compound & symmetry & case & theory & result \\
\hline
Al$_{6}$N$_{2}$P$_{3}$As & P3m1 & +2% (0001) biaxial strain, out-of-plane dimension fixed & r2SCAN & average nearest-neighbor distance 2.156 Å; smallest first-neighbour distance of aluminum 1.884 Å; longest Al–neighbour distance in the first coordination sphere 2.467 Å \\
PbGeSeO$_{6}$ & P312 & +1.5% strain along [0001], no Poisson relaxation & HSE06 & average nearest-neighbor distance 1.897 Å; smallest first-neighbour distance of lead 2.580 Å; longest Pb–neighbour distance in the first coordination sphere 2.580 Å \\
InGa$_{5}$BP$_{7}$ & R3m & lattice parameters set to InGa$_{5}$BAs$_{7}$ values & r2SCAN & average nearest-neighbor distance 2.379 Å; average distance from the P site to its first coordination shell 2.439 Å \\
iron diboride & P6/mmm & lattice parameters set to TaB$_{2}$ values & PBEsol & average nearest-neighbor distance 1.997 Å; average of the 12 shortest interatomic distances from the Fe site 2.425 Å \\
CdTiN$_{2}$ & P3m1 & lattice parameters set to ZnTiN$_{2}$ values & r2SCAN & average nearest-neighbor distance 1.995 Å; average of the 4 shortest interatomic distances from the Cd site 2.130 Å \\
Ga$_{4}$AlAsP$_{4}$ & Imm2 & [100]–[010] shear strain: +6.75% & HSE06 & average nearest-neighbor distance 2.377 Å; smallest first-neighbour distance of gallium 2.371 Å; longest Ga–neighbour distance in the first coordination sphere 2.428 Å \\
Mo$_{2}$V$_{2}$FeCoGa$_{2}$ & P$\bar{4}$m2 & lattice parameters set to Mo$_{2}$Mn$_{2}$FeCoGa$_{2}$ values & PBEsol & average nearest-neighbor distance 2.496 Å; average of the 8 shortest interatomic distances from the V site 2.511 Å \\
TiPt3 & Pmmn & on the lattice of TiAu3 & r2SCAN & average nearest-neighbor distance 2.799 Å; average of the 12 shortest interatomic distances from the Pt site 2.884 Å \\
Mn$_{2}$Pd$_{4}$InAs & R$\bar{3}$m & lattice parameters set to Mn$_{2}$Pd$_{4}$InSb values & r2SCAN & average nearest-neighbor distance 2.724 Å; average of the 8 shortest interatomic distances from the As site 2.735 Å \\
Hf6SnSi & Pm-3 & on the lattice of Hf6WSi & r2SCAN & average nearest-neighbor distance 2.760 Å; average of the 12 shortest interatomic distances from the Sn site 3.035 Å \\
RuCuAl$_{4}$ & C2/m & +3% strain along [100], no Poisson relaxation & r2SCAN & average nearest-neighbor distance 2.595 Å; smallest first-neighbour distance of copper 2.599 Å; longest Cu–neighbour distance in the first coordination sphere 3.171 Å \\
KNaCu2TeSe & P-3m1 & +3.6% shear strain between [11-20] and [1-100] & r2SCAN & average nearest-neighbor distance 2.735 Å; smallest first-neighbour distance of tellurium 2.472 Å; longest Te–neighbour distance in the first coordination sphere 2.484 Å \\